Calculations on an Ir atom occupying a Zn lattice site (Ir_Zn) in ordered Mg0.5Zn0.5O (No. 26) (alloy with an ordered atomic arrangement) with DD-RSH-CAM yield a 0–0 transition energy for electron capture starting from charge state +2 of 2.98 eV, a dFC (electron capture, initial charge state +2) of 1.35 eV, a mean phonon energy ħω for electron capture at q = +2 of 83 meV, a lower bound on the HR factor for electron capture at charge +2 of 16.3, a configuration-coordinate crossing-point barrier for electron capture by the +2 charge state of 0.49 eV and an emission peak energy for radiative electron capture in charge state +2 of 1.63 eV.

Calculations on an unsupported (101) thin film of I41/amd anatase TiO2 with a thickness of 6 metal-atom layers (2×1, bare, 1 Ce for Ti per cell (39 Å²), dopants in the topmost cation layer) with r²SCAN+rVV10 (remark: not checked against measurements) yield a mean bond-vector displacement upon doping in cation plane 1 from the face nearest the dopants of 0.27 Å, a mean bond-vector displacement upon doping in cation plane 2 from the face nearest the dopants of 0.06 Å, a mean bond-vector displacement upon doping in cation plane 3 from the face nearest the dopants of 0.02 Å, a mean bond-vector displacement upon doping in cation plane 4 from the face nearest the dopants of 0.01 Å, a mean bond-vector displacement upon doping in cation plane 5 from the face nearest the dopants of 0.01 Å and a mean bond-vector displacement upon doping in cation plane 6 from the face nearest the dopants of 0.00 Å.

With TASK, we obtain for Cu on Ga's site near the interface of amorphous Al2O3 on amorphous InGa3Zn2O8 (0.4 Å into the amorphous InGa3Zn2O8 from interface 1, at a site bonded to 4 O) (remark: one site in one model; one charge is only metastable; the glass itself may hold the carrier; includes a wider rearrangement of the stack; not converged with the cell's size; its depth differs with its charge) a thermodynamic charge-state transition energy (+3/0) measured from the valence band top of amorphous InGa3Zn2O8 of -0.09 eV.

Calculations on a Zr–H defect pair (Zr_Al–H_i) in sapphire (alumina) (charge +1, spin 1/2, about C1 symmetry, nucleus: Zr with 1 H at 1.93 Å and 6 O at 1.99 to 2.14 Å, part of the defect, 1.93 Å from the atom with the most spin) with r²SCAN on HSE06 geometries (remark: this charge is never the stable one; the isotropic part lacks core polarization; in a test radical the isotropic part was over 25% off the all-electron value) yield a b(⁹¹Zr) (axial hf coupling, A∥ = a + 2b) of -19.8 MHz.

Calculations on Zn0.67Mg0.33O in the NaCl (B1) structure with 2.08% zirconium on the metal sites and compensating metal vacancies on 2.08% of them (relaxed lattice parameters and positions (zero stress), one Zn30Mg16ZrO48 SQS, no configurational averaging) with LDA (remark: not checked against measurements) yield an a-axis length of 4.205 Å.

Calculations on the etch step (*Ge)GeH2Cl + HF(g) → *GeH + GeH2ClF(g) (HF breaking the last Ge-Ge back bond) on Ge(111) surface with each topmost Ge atom bonded to one H atom (1.25 nm² supercell) with HSE06-D3(BJ)//r²SCAN+rVV10 with a CCSD(T) cluster correction (remark: not checked against measurements) yield an E_ads of the reactant (negative if bound) of -0.23 eV, a net energy change from isolated reactants to isolated products of 0.24 eV, an E(adsorbed products) − E(separated reactants) of 0.00 eV and an energy required to desorb the volatile reaction product of 0.24 eV.

Calculations on a vanadium atom occupying a Ti lattice site in anatase titanium dioxide (No. 141) (q = 0, S = 1/2, approximate Cs symmetry) with PBEsol on HSE06 geometries yield a total spin-up minus spin-down population of the O atoms of 0.00 electrons, a total spin-up minus spin-down population of the Ti atoms of 0.20 electrons and a total spin-up minus spin-down population of the V atoms of 0.79 electrons.

With HSE06 ΔSCF on r²SCAN+rVV10 geometries, we obtain for a C atom (in C4H10Ga; bonded to 3 H and C; C-C 1.54 Å) of the adsorbed product of the step O-H* + GaEt3 → O-GaEt2* + C2H6 on hydroxylated β-Ga2O3(010), with 5.8 terminal OH and 5.8 bridging OH per nm² (coverage 0.73 per nm²) (remark: not checked against measurements; the product may have lower forms) a C 1s core-level shift (CLS) referenced to the C atom with 3 H and one C as neighbors in an isolated GaEt3 molecule of -0.78 eV.

With r²SCAN molecular dynamics, we obtain for the recoil ejection of InF from the surface of fluorinated bixbyite-type In2O3(111) with a bridging F density of 3.4 nm⁻² (kick along the outward surface normal applied to InF as a unit, bridging ligands included, 3 In-O, 2 In-F and 2 F-In surface bonds, In 1.50 Å beneath the topmost atom, 1.78 nm² supercell, T = 0 K) (remark: not checked against measurements; it passes close to another atom; the threshold for a recoil of one of its atoms alone could be quite different) a recoil energy threshold for removal of In as InF3 of 12.6 eV.

With binary-encounter-Bethe (BEB) theory on G0W0 levels//ωB97X-D3(BJ), we obtain for gaseous Co(CO)(NO)(SMe2) (name: carbonyl(dimethyl sulfide)(nitrosyl)cobalt) (remark: not checked against measurements; spin-contaminated) a total electron-impact ionization cross section at 8 eV of 0.106 Å², a total electron-impact ionization cross section at 10 eV of 0.759 Å², a total electron-impact ionization cross section at 12 eV of 1.60 Å², a total electron-impact ionization cross section at 15 eV of 3.04 Å², a total electron-impact ionization cross section at 20 eV of 6.87 Å² and a total electron-impact ionization cross section at 30 eV of 13.0 Å².

With r²SCAN, we obtain for near-interfacial V_O in Si0.75Ge0.25(001)/SiO2/HfO2 (Si0.75Ge0.25 pseudomorphic to Si) (0.7 Å into the amorphous SiO2 from interface 1, the upper (001) face of Si0.75Ge0.25 against SiO2, total charge 0, reaction: Si-Si + H2O → Si-OH + H-Si) (remark: one path at one site in one model; only H's modes are counted, with one too many at the saddle; not checked against measurements) a ZPE correction to the forward barrier (H) of -0.087 eV, a zero-point vibrational energy (ZPVE) correction to the forward barrier height, deuterium case of -0.061 eV, a zero-point shift of the backward barrier, protium of -0.017 eV, a zero-point energy correction to the reverse barrier for deuterium of -0.012 eV, a ZPE correction to the reaction energy (H) of -0.069 eV and a zero-point energy correction to the reaction energy, with deuterium of -0.049 eV.

With RPBE//rev-vdW-DF2, we obtain for the reaction Ir(CH2CHCHCH)(Cp)* → Ir(Cp)* + CH2CHCHCH* on Ir(100) a reaction barrier measured from the adsorbed reactant of 0.33 eV.

With DD-r²SCAN, we obtain for C on O's site next to Ti on Zr's site in monoclinic ZrO2 (P21/c) (in its lowest form at each charge) (remark: not checked against measurements) a relaxation volume at charge -2, Fermi level at the top of the valence band of 4.9 Å^3, a relaxation volume at charge -2, Fermi level at the bottom of the conduction band of 4.3 Å^3, a formation energy shift per percent of tensile biaxial (001) strain, q = -2, at EF = EV of -59 meV/% and a linear coefficient of E_f(ε) for uniaxial stress in the [100] direction, ε > 0 in tension, charge state -2, εF at the VBM of -106 meV/%.

Calculations on an Al–Si defect pair (Al_Y–Si_Y) in bixbyite yttrium oxide (charge +1, C1 symmetry, local vibrational mode: the 3rd highest of 5, mainly a stretch of O-Si) with r²SCAN yield a fractional contribution to the kinetic energy of the mode from one oxygen atom located 1.69 Å from the defect silicon of 0.58, a KE(defect Si)/KE(mode) of 0.34 and a displacement angle θ relative to ⟨111⟩ (defect Si) of 9 deg.

Calculations on an O atom (in C11H10Co2O5; bonded to C; one of 5 alike) of the adsorbed product of the step CCTBA → CO* + C11H10Co2O5* (CCTBA dissociates at its Co-C bond) on bare Al(111) surface (θ = 0.91 nm⁻²) with RPBE ΔSCF on r²SCAN+rVV10 geometries (remark: not checked against measurements; the product may have lower forms) yield a ΔEB(O 1s) + Φ(adsorbate-free surface), relative to gaseous Co2(CO)6(HC≡CtBu), O bonded to C of -2.52 eV.

With ωB97M-V/SMD//B3LYP-D4, we obtain for breaking of the silicon-oxygen (Si-O) bond of the SiO2 model cluster Si(OSiH3)(OH)2-OH by OH⁻ in water (associative attack at 1 molar etchant, with 3 more water molecules included explicitly) (remark: this method missed its lab check) an electronic energy of the pre-reaction complex with respect to the separated reactants of -92.6 kJ/mol, an Eel(TS1, Si-O formation) − Eel(separated reactants) of -44.4 kJ/mol, an electronic energy of INT (adduct) relative to infinitely separated reactants of -85.3 kJ/mol, an electronic energy of the second transition state (Si–O bond breaking with hydrogen transfer) with respect to the isolated reactants of -41.5 kJ/mol and a ΔEel(separated reactants → product complex) of -91.8 kJ/mol.

Calculations on an O atom (of a hydroxyl; neighbours In at 2.23 Å (which has 6 O), In at 2.26 Å (5 O); H at 0.971 Å; 0.97 Å from the defect) at interstitial H (charge +1; as a hydroxyl; nearest metals In at 2.6 Å, In at 2.6 Å, In at 2.8 Å, Ga at 2.8 Å and Ga at 3.0 Å) in amorphous indium gallium oxide with an atomic In:Ga ratio of 2:1 with LAK ΔSCF on r²SCAN geometries (remark: a learned potential made the glass; without the cell's charged background, about 0.2 eV higher per unit of positive charge) yield an O 1s core-level binding energy shift relative to the O average in the defect-free film of 1.41 eV.

Calculations on a Cu atom occupying a Hf lattice site (Cu_Hf) in hafnium silicate (No. 141) (charge 0, spin 3/2, about Cs symmetry, nucleus: O with 1 Si at 1.67 Å and 1 Hf at 2.15 Å, 2.88 Å from the atom with the most spin) with r²SCAN on HSE06 geometries (remark: a lower, rearranged state exists; the ground state is unsure; in a test radical the isotropic part was over 25% off the all-electron value) yield an isotropic ¹⁷O HFCC of -27.1 MHz and a uniaxial hyperfine constant b of the oxygen-17 nucleus (A∥ = a + 2b) of -33.2 MHz.

Calculations on a Ga atom (with a share of the trapped electrons; neighbours O at 1.94, 2.00, 2.05 and 2.10 Å; nearest metal In at 2.64 Å; 1.66 Å from the defect) at an O vacancy with one H 2.9 Å away (charge -1; as H on metal; the missing O was bonded to 1 In, 1 Ga and 2 Zn; the metals nearest to the vacant site are Ga at 1.7 Å, In at 1.9 Å, Zn at 2.2 Å, Zn at 2.3 Å and In at 3.6 Å) in amorphous In-Ga-Zn oxide (In:Ga:Zn = 3:2:1) with LAK on r²SCAN geometries (remark: such values missed their lab check; a learned potential made the glass; it may ionize in a larger cell; metals trap two of the electrons, and in HSE06 such forms are almost never as stable as charge +1) yield a ⁷¹Ga quadrupole coupling constant (C_Q) of -12.1 MHz and an electric-field-gradient (EFG) asymmetry η of 0.27.

With HSE06, we obtain for isolated Cs adatom on an unsupported hBN monolayer (remark: the electrons may not be bound; lacks dispersion, which matters here; not checked against measurements) a binding energy of the free neutral atom to the sheet (positive if bound) of 0.01 eV.

With r²SCAN+rVV10, we obtain for a wurtzite AlN(0001) capacitor with shorted WSi2(110) electrodes (8 cation planes thick, tetragonal WSi2 strained to fit the film, abrupt single-domain model, polarized from bottom to top, with one N moved from the film's outermost layer into the electrode at the bottom interface, one per 75 Å², neutral cell, planes counted from the interface that the polarization points away from) (remark: not checked against measurements; an electrode reconstructed) a polar cation–anion offset (out of plane, cation plane no. 7) of 0.59 Å and a polar cation–anion offset (out of plane, cation plane no. 8) of 0.63 Å.

Calculations on the loss of one H⁺ and 3 H2O from [Hg(C3H4N2)(H2O)5]²⁺ to give [Hg(C3H4N2)(OH)(H2O)]⁺ in aqueous solution (ligand, in any protonation state: pyrazole) with r²SCAN-D4/SMD//B3LYP-D4 with no outer waters and a literature proton hydration energy (remark: the same calculation in ωB97M-V/SMD missed its lab check; the method's mean absolute error on like measurements is 4.0 log units) yield a pK_a at 25 °C of -4.2.

With rev-vdW-DF2, we obtain for an ordered monolayer of the phosphonic acid C4H11O3P (R-PO(OH)2 → RPO3H* + ½ H2, R = butyl) on bare Rh(111) (3.22 molecules per nm², 1 per cell) (remark: this kind of calculation missed its lab check; such tilts were far too large) a tilt angle of the tails relative to the surface normal of 66 deg.

With B3LYP-D4/C-PCM, we obtain for the second intermediate in the aqueous oxidation of the Ge-Si bond of Ge(SiH3)2(OH)-SiH3 (a cluster model of SiGe) by H2O2 with F⁻ (3 further explicit waters, etchant at 1 mol/L, its parts already together, multistep oxidation; at this point: with the bond broken and nothing in its place) a Ge–Si(leaving group) distance of 3.118 Å.